DFT results

We ran r2SCAN+rVV10 on a film of MgAu(100) (Pm-3m) on MgO(100) (Fm-3m) (remark: this method failed a lab check: work of separation) and found that its ideal work of separation (W_sep) is 0.683 J/m2. When a film of BAs(110) (F-43m) on CaSnO3(001) (Pnma) is calculated with r2SCAN+rVV10, the ideal work of separation (W_sep) is 2.53 J/m2, the shortest interfacial contact distance is 1.41 Å and the interface dipole potential step ΔV is 1.82 eV. We ran r2SCAN+rVV10 on a film of ScS(100) (Fm-3m) on Mo(110) (Im-3m) and found that its ideal work of separation (W_sep) is 2.43 J/m2, its shortest interfacial contact distance is 2.59 Å and its ΔΦ (ScS relative to Mo) is -1.93 eV. We ran r2SCAN+rVV10 on a film of BaZnF4(010) (Cmc21) on BaSnO3(110) (Pm-3m) and found that its ideal work of separation (W_sep) is 0.952 J/m2, its shortest interfacial contact distance is 2.55 Å and its interface dipole potential step ΔV is -0.755 eV.